CoNiSi4 (space group I41/amd), +1.6% uniaxial strain along [110], other dimensions held by MACE-MPA-0 (machine-learned potential) => energy relative to the unstrained cell 2.998 meV/atom, uniaxial stress, positive in tension 4.449 GPa
CuAu-ordered Ga$_{2}$SbAs (space group P-4m2), biaxially strained by +0.75% in the (100) plane by PET-OMAD-S+D3(BJ) (machine-learned potential) => energy relative to the unstrained cell 1.073 meV/atom, mean in-plane stress, positive in tension 0.925 GPa
SnGe3S2Se2 (space group Pm), +2.4% biaxial strain in the (001) plane by optB88-vdW => energy relative to the unstrained cell 6.670 meV/atom, mean in-plane stress, positive in tension 1.684 GPa
Hf3ZrO8 (space group I-42m), -1.2% biaxial strain in the (100) plane by PET-OMAD-S (machine-learned potential) => energy relative to the unstrained cell 4.121 meV/atom, mean in-plane stress, positive in tension -5.180 GPa
greenockite (CdS), biaxially strained by +3% in the (0001) plane by DFT-PBEsol => energy relative to the unstrained cell 12.73 meV/atom, mean in-plane stress, positive in tension 2.743 GPa
Sc2InAl3N6 (space group Amm2), +2% biaxial strain in the (001) plane, other dimensions held by DFT-PBE => energy relative to the unstrained cell 10.31 meV/atom, mean in-plane stress, positive in tension 8.100 GPa
FeSi-type RuSi, biaxially strained by +0.75% in the (001) plane by CHGNet 0.3.0 (machine-learned potential) => energy relative to the unstrained cell -8.517 meV/atom, mean in-plane stress, positive in tension 0.415 GPa
Hf2RuNi (space group P4/mmm), +2% biaxial strain in the (001) plane by DFT-PBEsol (remark: doubtful) => energy relative to the unstrained cell 11.41 meV/atom
Mo$_{4}$FeCoB$_{4}$ (space group P4/m), biaxially strained by -1% in the (110) plane by MACE-MPA-0 (machine-learned potential) => energy relative to the unstrained cell 3.809 meV/atom, mean in-plane stress, positive in tension -6.034 GPa
willemite-II Si$_{3}$N$_{4}$, biaxially strained by +3% in the (001) plane by r2SCAN+rVV10 => energy relative to the unstrained cell 21.48 meV/atom, mean in-plane stress, positive in tension 12.08 GPa
Na$_{2}$Ti$_{2}$Sb$_{2}$O (space group I4/mmm), biaxially strained by +1.2% in the (110) plane by MACE-MPA-0 (machine-learned potential) => energy relative to the unstrained cell 2.156 meV/atom, mean in-plane stress, positive in tension 1.357 GPa
W$_{2}$MoS$_{6}$ (space group P3m1), biaxially strained by +1.5% in the (0001) plane by DFT (LDA) => energy relative to the unstrained cell 6.801 meV/atom, mean in-plane stress, positive in tension 4.409 GPa
HgS (space group P6$_{3}$mc), biaxially strained by -1% in the (10-10) plane by Stillinger-Weber (force field) => energy relative to the unstrained cell 1.631 meV/atom, mean in-plane stress, positive in tension -1.047 GPa
CuPt-ordered InGaSb$_{2}$ (space group R3m), biaxially strained by +1.2% in the (0001) plane by TPSS => energy relative to the unstrained cell 2.280 meV/atom, mean in-plane stress, positive in tension 0.999 GPa
CoNi$_{3}$Si$_{4}$ (space group Pm), biaxially strained by +3% in the (010) plane by CHGNet 0.3.0 (machine-learned potential) (remark: doubtful: it relaxed to a cell whose proportions differ from the given one's by over 8%) => energy relative to the unstrained cell 3.582 meV/atom, mean in-plane stress, positive in tension 1.053 GPa
InGa$_{3}$SeS$_{3}$ (space group P3m1), uniaxially strained by -1% along [0001] by PBEsol+D3(BJ) => energy relative to the unstrained cell 0.501 meV/atom, uniaxial stress, positive in tension -0.592 GPa